We ran PBEsol on HSE06 geometries on a La–Zr defect pair (La$_{Hf}$–Zr$_{Hf}$) in m-hafnium(IV) oxide (charge 0, spin 1/2, about C1 symmetry, nucleus: Hf with 7 O at 2.00 to 2.29 Å, 2.1 Å from the atom with the most spin) (remark: the isotropic part lacks core polarization) and found that its isotropic hyperfine coupling constant of ¹⁷⁷Hf is -15.0 MHz and its dipolar ¹⁷⁷Hf hyperfine coupling constant T (A∥ = a$_{iso}$ + 2T) is -1.01 MHz.